DFT results

InAs (space group F-43m), under a constant hydrostatic pressure of 8 GPa, in tension along [100], other stresses relaxed, stress and strain counted from the hydrostatic state
functional: RPBE
true tensile stress σ at ε = 1%: 0.44 GPa
true tensile stress σ at ε = 2.5%: 1.13 GPa
true tensile stress σ at ε = 5%: 2.45 GPa
true tensile stress σ at ε = 7.5%: 3.91 GPa
true tensile stress σ at ε = 10%: 5.46 GPa
true tensile stress σ at ε = 12.5%: 7.13 GPa

the reaction Rh(CH2CHCH2)3* + O* → Rh(CH2CHCH2)2(CH2CHCH)* + OH* on Rh(111) precovered with 10.2 O per nm², 1.57 nm² cell
functional: harmonic transition-state theory on RPBE//rev-vdW-DF2
remark: an adsorbed state may be short-lived; may be too fast, as any rise to the separated fragments isn't counted
log10 of the forward reaction rate per site in s⁻¹ at unit coverages and 200 °C: -6.5
log10 of the forward reaction rate per site in s⁻¹ at unit coverages and 300 °C: -3.1
log10 of the forward reaction rate per site in s⁻¹ at unit coverages and 400 °C: -0.6

(0001)-oriented 4H-SiC with a single OH attached to every outermost silicon atom, Si atom (in SiH3; bonded to 3 H, and to O of the surface) of the adsorbed product of the step O-H* + SiH3(NiPr2) → O-SiH3* + HNiPr2, coverage 1.02 per nm²
functional: PBEsol ΔSCF on r2SCAN+rVV10 geometries
remark: its lab check passed, but had no case like this; an idealized termination; the product may have lower forms
E_B(Si 2p3/2) (adsorbate-free surface E_vac = 0, calibrated to one experimental line): 106.20 eV
Si 2p3/2 CLS relative to the substrate component: 0.90 eV

monoclinic gallium oxide, substitutional Li on the Ga site, charge -2, at a 6-fold site of Ga, Cs symmetry, atom: the defect's Li, with 6 O as neighbours
functional: PBEsol at r2SCAN's lattice
Einstein frequency along the stiffest axis (all other atoms fixed): 414 cm^-1

amine-functionalized monoclinic HfO2(001) bearing 3.8 bridging NH2 and 3.8 bridging OH groups per square nanometer, surface O atom (bonded to H and 2 Hf; donating an H bond to O; 0.4 Å below the adsorbate-free surface's top heavy atom) beside reacted hexafluorobutadiene (split into C4F5 (on O) and F (on Hf)), coverage 0.95 per nm²
functional: r2SCAN+rVV10
remark: the surface is metastable, as it has a lower form; other products may be lower
interatomic distance between bonded O and H atoms: 0.99 Å
shortest O-Hf bond distance: 2.08 Å
longest O–Hf bond: 2.13 Å
H-to-acceptor separation in the H bond donated to oxygen: 1.78 Å

theta-alumina, pair made of interstitial H and substitutional N on the O site, charge -1, spin 1/2, on the O site with 3 Al at a mean 1.83 Å, about Cs symmetry, nucleus: Al with 6 O at 1.78 to 2.03 Å, 4.69 Å from the atom with the most spin
functional: HSE06
remark: this charge is never the stable one
²⁷Al nuclear quadrupole coupling constant (NQCC): -8.77 MHz
η_EFG: 0.49
Voronoi spin population of the atom: 0.013 electrons
s-orbital spin population in the atom's PAW sphere: 0.008 electrons
p-projected spin magnetization within the atom's PAW sphere: 0.005 electrons
atomic d spin population ρ_d (PAW sphere): 0.001 electrons

gas-phase formation of WO2ClF and SiClF3 from WO2Cl2 and SiF4 via ligand exchange
functional: transition-state theory with Eckart tunneling on ωB97M-V//ωB97X-D3(BJ)
remark: not checked against measurements
common logarithm of the limiting high-pressure reaction probability per collision at 100 °C: -19.2
common logarithm of the limiting high-pressure reaction probability per collision at 200 °C: -16.2
common logarithm of the limiting high-pressure reaction probability per collision at 300 °C: -14.3
common logarithm of the limiting high-pressure reaction probability per collision at 400 °C: -12.9

α-cristobalite SiO2(101) with 4.9 single silanols per nm², band of the Hf-Cl stretch of Cl bonded to Hf (one mode per cell) at the reacting site after the step Zn-O-H* + HfCl4 → Zn-O-HfCl3* + HCl (earlier: ZnMe2 binds at O-H and loses Me as CH4, then H2O replaces the grafted group's Me with OH, releasing CH4), 1.6 nm² cell
functional: GGA-PBEsol
remark: not checked against measurements; the product may have lower forms; less sure, as it couples to atoms that were held
surface-normal component of the infrared intensity per cell: 0.8 km/mol

amorphous GaZnO_x (Ga/Zn = 2/1), O atom (bonded to 2 Ga and 1 Zn; 3.83 Å from the defect) at interstitial H (charge +1; as a hydroxyl; nearest metals Ga at 2.4 Å, Zn at 2.5 Å, Ga at 2.5 Å, Ga at 2.6 Å and Zn at 3.3 Å)
functional: r²SCAN
remark: not checked against measurements; a learned potential made the glass; without the cell's charged background, about 0.2 eV higher per unit of positive charge; with the core hole its sign may differ
ΔE_B(O 1s, initial state) with respect to the pristine-film O average: -0.06 eV
O 1s binding energy shift without final-state effects, relative to the same atom in the absence of the defect: 0.23 eV

uncovered (110) face of molybdenum, band of the rock of CH2 bonded to C and three Mo (one mode per cell) at the reacting site after the step ZnEt2 → ZnEt* + Et*, 1.1 nm² cell
functional: rev-vdW-DF2
remark: not checked against measurements; the product may have lower forms
surface-normal component of the infrared intensity per cell: 0.0 km/mol

Bi-substituted β-Ga2O3 (C2/m, Bi on Ga sites, Bi/(Bi+Ga) = 4.17 at.%, 1.6×10²¹ cm⁻³), periodic array of neutral dopants, site beside 6 O, at the undoped r2SCAN lattice, site symmetry m, no spin-orbit coupling
functional: LAK on r2SCAN geometries
remark: not checked against measurements
calculated first moment of the Bi s gap-state energy referenced to the VBM: 1.38 eV
calculated Bi s gap-state band bottom, measured from the valence-band maximum: 1.22 eV
calculated top of the in-gap Bi s band above the valence band maximum: 1.44 eV
percentage occupation of the Bi s level in the gap: 100 %
Bi-atom weight of the Bi s gap level: 28 %

H diffusion along the coincidence interface of Ru(0001) with Ti(0001), matched at 16:13 surface cells, rotated by 13.9°, Ti strained by 2.2% and 2.2%
functional: GGA-PBEsol
remark: the same calculation in r2SCAN missed its lab check; an idealized interface; metastable, as the host can rebuild around the defect
energy of H in the substitutional position above its ground-state configuration there: 2.38 eV